- gold (Au) in R-3m, rhombohedral, (0001) facet, film thickness 4.8 Å: r²SCAN+SOC surface energy 0.9 J/m2; vs experiment: Au (Fm-3m): mean surface energy 1.41 J/m² (at melting point, in vacuum, zero creep)